Computed values

Within DFT (r2SCAN), a magnesium interstitial defect ($\mathrm{Mg_{i}}$) in cubic boron nitride (charge +2) is found to have a distance between Mg and its 4 nearest B neighbours of 1.82 angstrom, a harmonic magnesium–boron stretch constant for the 4 closest boron atoms of 22.6 eV/Å², a distance between Mg and its 6 nearest N neighbours of 1.89 angstrom and a harmonic magnesium–nitrogen stretch constant for the 6 closest nitrogen atoms of 12.7 eV/Å².